First-principles data

## Ga2CuAgO4 in No. 187, Si_{Ga} center, growth conditions giving the lowest defect formation energy
r2SCAN with HSE06 band edges results
formation energy with Fermi level in mid gap: 1.32 eV

## Mg6SnO8 in Fm-3m, O vacancy, site 24e at 0.24 0 0
HSE06 results
remark: further charges may be stable; The perfect crystal gains by a distortion that a defect or a carrier set off in another calculation, so it is probably unstable at 0 K, and these numbers are for the undistorted form
transition level above valence band (+2/+1): 2.24 eV
transition level below conduction band (+2/+1): 3.34 eV
transition level above valence band (+1/0): 2.79 eV
transition level below conduction band (+1/0): 2.78 eV

## ordered Mg0.5Cd0.5Se in No. 160, Li_{Mg} center
r2SCAN+rVV10 with HSE06 band edges results
remark: further charges may be stable
emission width at 300 K (electron capture at charge 0): 0.38 eV

## CdRb2CsH5 in No. 140, Cr_{Cd} center
r2SCAN with HSE06 band edges results
transition level above valence band (+1/0): 0.47 eV
transition level below conduction band (+1/0): 3.32 eV
transition level above valence band (0/-1): 2.49 eV
transition level below conduction band (0/-1): 1.30 eV